Computed values

* MnNi2 [P-3m1]: MEAM (force field) lowest optical phonon at the zone centre (negative if imaginary) 123.0 cm⁻¹